DFT results

Calculations on BaCo(SeO$_3$)$_2$ [Pnma] with r2SCAN+U yield a bulk modulus of 56 GPa.
Calculations on Tl$_2$GeS$_3$ [C2/m] with r2SCAN+rVV10 yield an energy above hull of 11 meV/atom, a cohesive energy of 3.49 eV/atom, a density of 6.34 g/cm³ and a formation energy with spin-orbit coupling of -0.437 eV/atom. When Tl2GeS3 (triclinic, P-1) is measured, the density is 5.66 g/cm³ (directly measured density).